| compound | space group | case | theory | remark | result |
|---|---|---|---|---|---|
| isolated GaN(0001) slab of 6 cation planes built from the P6_3mc wurtzite phase | - | 2×2 cell, with 2 × (F⁻ added on the positive face and H⁺ added on the negative face) per 35 Å² cell | r2SCAN+rVV10 | not checked against measurements | mean bond length of 1-fold cation-coordinated F on the polarization-positive face 1.79 Å; mean Bader partial charge of F with 1 cation nearest neighbour(s) at the polarisation's positive face -0.76 e; average metal–fluorine bond distance for F bonded to 2 cations at the positively poled surface 2.06 Å; mean Bader partial charge on fluorine atoms bridging 2 cations at the face toward which the polarization points -0.77 e; average metal–nitrogen bond distance for N bonded to 3 cations at the positively poled surface 1.94 Å; mean Bader partial charge on nitrogen atoms bridging 3 cations at the face toward which the polarization points -1.54 e |
| H interstitial in amorphous In-Sn-Zn-O (In:Sn:Zn = 1:1:1) | - | 150-atom sample no. 6, Fermi level at the conduction band minimum, against ½H2 | HISS | a learned potential made the glass; not checked against measurements | E_form (q = +1, most stable site) -1.22 eV; lowest formation energy over sites at charge -1, considering only hydride configurations at -1 0.92 eV; formation energy of a hydroxyl with two nearby trapped electrons at the most stable site in charge state -1 0.25 eV |
| reaction Me-amd* → CH3NC(CH3)NCH2* + H* on Ru(10-15) precovered with 23.6 B per nm² | - | 1.35 nm² cell, Me-amd: N,N'-dimethylacetamidinate | harmonic transition-state theory on r2SCAN+rVV10//rev-vdW-DF2 | the same calculation in rev-vdW-DF2 missed its lab check on clean surfaces' barriers; the surface itself rearranges; the barrier may be far too high, as the path may not begin at the reactant's lowest pose; the search may have missed a lower arrangement of the layer; the barrier may be too low, as DFT didn't follow the whole path | log10 of the site-normalized backward rate constant in s⁻¹ at unit coverages, 300 °C -4.7 |
| clean Co(0001) single-crystal surface | - | ordered monolayer of the alkyne C8H6 (R-C≡CH → RCC* + ½ H2, R = phenyl), 4.76 molecules per nm², 2 per cell | rev-vdW-DF2 | not checked against measurements; uncertain by about 0.2 μB | change in the ferromagnetic slab's spin magnetic moment on monolayer formation -1.9 μB per molecule |
| w-AlN | - | nearest-neighbor B_Al–C_N pair, charge +2, spin 1/2, about Cs symmetry, nucleus: Al with 4 N at 1.86 to 2.02 Å, 3.13 Å from the atom with the most spin, mean of 2 alike | r2SCAN on HSE06 geometries | - | e²qQ/h of ²⁷Al 7.28 MHz; atomic spin population (Voronoi partitioning) 0.016 electrons |
| amorphous multicomponent oxide with In, Ga and Zn cations in a mole ratio of 10:1:1 | - | In atom (bonded to 6 O at 2.09 to 2.58 Å), defect-free, quenched sample 6 | LAK on r2SCAN geometries | such values missed their lab check, which had only other elements; a learned potential made the glass | ¹¹⁵In C_Q 284 MHz |
| InGaZnO4 | P2/m | N on O's site next to Zn on Ga's site, with its cations ordered, on the O site with 2 Ga + 2 Zn neighbours at a mean 1.99 Å, net spin 2 μB at charge +2 and 1 μB at charge +1, in a metastable form at charge +2 | r²SCAN | one charge is never the lowest (negative U); such barriers missed their lab check, and real ones can be far lower | ΔE_b for hole capture, q = +1 (classical, from potential energy curves along the configuration coordinate) 0.16 eV |
| o-HfO₂ | Pca2₁, orthorhombic | nearest-neighbor F_O–F_O pair, charge +1, spin 1/2, on the O site with 3 Hf at a mean 2.10 Å and the O site with 3 Hf at a mean 2.10 Å, about C1 symmetry, nucleus: Hf with 7 O at 2.05 to 2.23 Å, 3.34 Å from the atom with the most spin | HSE06 | this charge is never the stable one; the electron may be partly the host's own | atomic spin population (Voronoi partitioning) 0.018 electrons; N_s↑ − N_s↓ in the atom's PAW sphere 0.001 electrons; site-projected net spin of p character (PAW sphere) 0.001 electrons; d contribution to the site's PAW-sphere spin magnetisation 0.016 electrons |
| Cu(111) with one top-layer Cu atom replaced by Zr | - | - | RPBE on rescaled rev-vdW-DF2 geometries | the same calculation in rev-vdW-DF2 missed its lab check on pure metals | formation energy of substitutional Zr on the Cu site (referenced to the elemental solids) 0.36 eV; solute segregation energy (zero at the corresponding site 4.1 Å deep, negative where this site is more stable) -0.07 eV |
| gaseous Hf(allyl)(NMe2)3 | - | name: (allyl)tris(dimethylamido)hafnium | ωB97M-V//ωB97X-D3(BJ) | - | carbon 2p content of the orbital containing the added electron in the relaxed negative ion 52 %; hafnium 5d content of the orbital containing the added electron in the relaxed negative ion 27 %; hydrogen 1s content of the orbital containing the added electron in the relaxed negative ion 7 %; proportion of the added electron's orbital lying outside the occupied shells of the free atoms at the optimized anion geometry 6 %; root-mean-square (RMS) radius of the orbital occupied by the extra electron in the geometry-optimized anion 2.0 Å |
| hydroxylated m-ZrO₂(1̄11) slab with 4.5 bridge-bonded OH per nm² of surface | - | Cl atom (in C10H10ClHf; bonded to Hf; accepting an H bond from O) of reacted HfCp2Cl2 (split into C10H10ClHf (on O) and Cl (on Zr)), coverage 0.75 per nm² | r2SCAN+rVV10 | other products may be lower | d_Cl-Hf 2.43 Å; H···acceptor distance of the hydrogen bond accepted from O 2.31 Å; vertical distance above the highest heavy atom of the adsorbate-free surface 2.1 Å |
| amorphous multicomponent oxide with In, Ga and Zn cations in a mole ratio of 1:1:4 | - | Zn atom (with a share of the trapped electrons; neighbours O at 1.96 and 1.97 Å; nearest metal Zn at 2.42 Å; 1.66 Å from the defect) at an O vacancy with one H 4.2 Å away (charge -1; as H on metal; the missing O was bonded to 4 Zn; the metals nearest to the vacant site are Zn at 1.5 Å, Zn at 1.7 Å, In at 2.1 Å, Zn at 2.7 Å and Zn at 3.3 Å) | r²SCAN | such values missed their lab check; a learned potential made the glass; it may ionize in a larger cell; metals trap two of the electrons, and in HSE06 such forms are almost never as stable as charge +1 | ⁶⁷Zn NQCC (C_Q) 38.0 MHz; quadrupolar asymmetry 0.30 |